DFT results

Crystal, System, Theory, Remark, Initial-state chemical shift of the O 1s binding energy from its mean in the defect-free film [eV], Change in the atom's initial-state O 1s binding energy on introducing the defect [eV]
"amorphous mixed oxide of indium, gallium and zinc in the atomic proportions 1:3:2", "O atom (bonded to 1 In, 1 Ga and 2 Zn; 2.87 Å from the defect) at an O vacancy holding one H (charge +1; as H on metal; the missing O was bonded to 2 Ga and 2 Zn; nearest metals Zn at 1.7 Å, Ga at 1.9 Å, Ga at 2.3 Å, Zn at 2.4 Å and Ga at 3.4 Å)", r2SCAN, "not checked against measurements; a learned potential made the glass; without the cell's charged background, about 0.2 eV higher per unit of positive charge; with the core hole its sign may differ", 0.69, 0.12
"amorphous mixed oxide of indium, gallium and zinc in the atomic proportions 1:1:2", "O atom (bonded to 1 In, 2 Ga and 1 Zn; to 2 Ga and 1 Zn without the defect; 3.61 Å from the defect) at an O vacancy (charge +2; the missing O was bonded to 1 In and 2 Ga; nearest metals Ga at 1.8 Å, In at 2.4 Å, Ga at 2.7 Å, Ga at 3.2 Å and In at 3.6 Å)", r2SCAN, "not checked against measurements; a learned potential made the glass; without the cell's charged background, about 0.2 eV higher per unit of positive charge; with the core hole its sign may differ", 0.72, 0.51